Computed values

Q: What does transition-state theory on rev-vdW-DF2//r2SCAN+rVV10 give for the reaction O-H* + HfCp(NMe2)3 → O-Hf(C5H5)(NMe2)2* + HNMe2 (HfCp(NMe2)3 = (cyclopentadienyl)tris(dimethylamido)hafnium) at a full inhibitor layer of acetic acid (bound by AcOH + OH* → C2H3O2* + H2O; 6.7 per nm²), less one molecule per cell, on amorphous HfO2 with 6.7 OH per nm² (1.19 nm² cell, gas at 10 Pa) (remark: not checked against measurements; a surface atom is drawn up, over an unknown barrier; from a constrained structure, not a true saddle; one patch of a glass that a learned potential made; other bonds change too; the inhibitors move aside, over an unknown barrier; the separated products may be too high; the top may be a constrained point on the way into the layer; with estimated vibrations)?
A: The base-10 logarithm of the per-site net rate in s⁻¹ at 150 °C, assuming no competing reactions is -23.9, the base-10 logarithm of the per-site net rate in s⁻¹ at 250 °C, assuming no competing reactions is -20.7 and the base-10 logarithm of the per-site net rate in s⁻¹ at 350 °C, assuming no competing reactions is -18.5.